AcWN3 (R3c) was studied in r²SCAN shifted to the HSE06 gap, where its ordinary index n_o at 589 nm (E ⊥ c) equals 3.65 and its c-axis refractive index at 589 nm equals 3.20.

Within DFT-HSE06, FrMgNiF6 (Imma) is found to have a magnitude of the largest Ni magnetic moment within atomic spheres of 0.84 Bohr magnetons.